Calculated properties

non-crystalline InGaZnO4, O atom (bonded to 3 In and 1 Ga; 3.78 Å from the defect) at interstitial H (charge +1; as a hydroxyl; nearest metals Ga at 2.4 Å, Ga at 2.5 Å, Zn at 2.7 Å, Ga at 3.0 Å and Ga at 3.1 Å) | HSE06 on r²SCAN geometries (remark: such values missed their lab check; a learned potential made the glass) | electric quadrupole coupling constant C_Q of the O-17 nucleus -2.23 MHz
amorphous multicomponent oxide with In, Ga and Zn cations in a mole ratio of 2:2:1, O atom (bonded to 2 In, 1 Ga and 1 Zn at 1.87 to 2.59 Å), non-defective cell, melt-quench realization 2 | HSE06 on r²SCAN geometries (remark: such values missed their lab check; a learned potential made the glass) | electric quadrupole coupling constant C_Q of the O-17 nucleus -3.35 MHz
amorphous multicomponent oxide with In, Ga and Zn cations in a mole ratio of 1:3:2, O atom (bonded to 2 Ga and 1 Zn; 3.54 Å from the defect) at an O vacancy holding one H (charge +1; as H on metal; the missing O was bonded to 3 Ga; nearest metals Ga at 1.7 Å, Ga at 2.0 Å, Ga at 2.2 Å, Ga at 3.5 Å and Ga at 3.5 Å) | HSE06 on r²SCAN geometries (remark: such values missed their lab check; a learned potential made the glass; the sign means little, as η is near 1) | electric quadrupole coupling constant C_Q of the O-17 nucleus -4.77 MHz
amorphous multicomponent oxide with In, Ga and Zn cations in a mole ratio of 5:1:3, O atom (bonded to 2 In, 1 Ga and 1 Zn; 2.80 Å from the defect) at an O vacancy (charge 0; the missing O was bonded to 2 In and 1 Zn; nearest metals In at 1.4 Å, In at 2.1 Å, Zn at 2.2 Å, In at 3.2 Å and Zn at 3.3 Å) | DFT-r2SCAN (remark: such values missed their lab check; a learned potential made the glass) | electric quadrupole coupling constant C_Q of the O-17 nucleus -1.80 MHz | EFG asymmetry parameter η 0.22
amorphous multicomponent oxide with In, Ga and Zn cations in a mole ratio of 3:1:2, O atom (bonded to 1 In, 2 Ga and 1 Zn; to 1 In, 1 Ga and 1 Zn without the defect; 2.70 Å from the defect) at interstitial H (charge -1; as H on metal; nearest metals Zn at 1.7 Å, Zn at 1.7 Å, In at 3.0 Å, In at 3.2 Å and Ga at 3.3 Å) | HSE06 on r²SCAN geometries (remark: such values missed their lab check; a learned potential made the glass; the structure isn't a minimum in HSE06; usually not the lowest form at this charge; includes a lasting rearrangement of the glass) | electric quadrupole coupling constant C_Q of the O-17 nucleus -4.51 MHz
amorphous multicomponent oxide with In, Ga and Zn cations in a mole ratio of 2:1:1, O atom (bonded to 3 In at 2.07 to 2.19 Å), non-defective cell, melt-quench realization 5 | LAK on r²SCAN geometries (remark: such values missed their lab check; a learned potential made the glass) | electric quadrupole coupling constant C_Q of the O-17 nucleus 4.48 MHz
amorphous multicomponent oxide with In, Ga and Zn cations in a mole ratio of 10:1:1, O atom (bonded to 3 In; 3.83 Å from the defect) at interstitial H (charge -1; as a hydroxyl; nearest metals Ga at 2.4 Å, In at 2.8 Å, In at 3.0 Å, In at 3.1 Å and In at 3.1 Å) | HSE06 on r²SCAN geometries (remark: such values missed their lab check; a learned potential made the glass; metals trap two of the electrons, and in HSE06 such forms are almost never as stable as charge +1; includes a lasting rearrangement of the glass) | electric quadrupole coupling constant C_Q of the O-17 nucleus 5.59 MHz